{"formula": "ZrO2 (zirconium oxide)", "sg": "No. 12", "case": "(010) surface plane, film thickness 10.4 Å", "xc": "DFT (LDA)", "computed band gap [eV]": 3.22, "observed": "bulk ZrO2 (phase not stated): band gap = 5.8 eV (indirect)"}
{"formula": "MgYAu2Zn2(11-20) surface", "sg": "No. 164", "case": "film thickness 4.4 Å", "xc": "r2SCAN+D3(BJ)", "surface energy [J/m2]": 1.39}